ordered Sn0.75Ge0.25O2 in C2/m, #12, neutral tin vacancy (V_Sn) (site 2 of 2), 36-atom cell, from the pure elements by DFT-PBEsol -> defect formation energy 11.99 eV